Simulation summary

According to PET-OMAD-S (machine-learned potential), V7Ag (I4/mmm) has a lowest q = 0 optical phonon frequency ν_opt (minus sign if imaginary) of 123.1 cm⁻¹.

At the SCAN level, Ba2ZrPbO6 (barium zirconium lead oxide) (P4/mmm, no. 123) shows a lowest q = 0 optical phonon frequency ν_opt (minus sign if imaginary) of 66.88 cm⁻¹.

According to DFT-PBEsol, Mg2Pb2ZnSe5 (magnesium lead zinc selenide) (Imm2, no. 44) has a lowest q = 0 optical phonon frequency ν_opt (minus sign if imaginary) of -34.73 cm⁻¹.

At the hybrid DFT (HSE06) level, intermetallic TaNbSn4 (I422, no. 97) shows a lowest q = 0 optical phonon frequency ν_opt (minus sign if imaginary) of 84.89 cm⁻¹.

According to PET-OMat-S (machine-learned potential), Hf4RuAlC2 (hafnium ruthenium aluminum carbide) (P-6m2, no. 187) has a lowest q = 0 optical phonon frequency ν_opt (minus sign if imaginary) of 43.68 cm⁻¹.

According to MACE-MPA-0 (machine-learned potential), Mn3NP (Cmcm, no. 63) has a lowest q = 0 optical phonon frequency ν_opt (minus sign if imaginary) of 51.26 cm⁻¹.

At the DFT-PBEsol level, CdZn4S3Se2 (I-4m2) shows a lowest q = 0 optical phonon frequency ν_opt (minus sign if imaginary) of 39.16 cm⁻¹.

According to DFT (LDA), Pb3SSe2 (P-3m1, no. 164) has a lowest q = 0 optical phonon frequency ν_opt (minus sign if imaginary) of -39.21 cm⁻¹.